A (10-10)-oriented surface of hexagonal Pd2Si (palladium silicide) (P-62m, no. 189) (outer planes as cut: Si/Pd/Pd/Si at depths of 0.0/0.3/1.5/1.9 Å) was studied in RPBE//rev-vdW-DF2 (remark: not checked against measurements), where its work function equals 4.60 eV. Experiment gives Pd2Si (P-62m) a work function of 5.1 eV.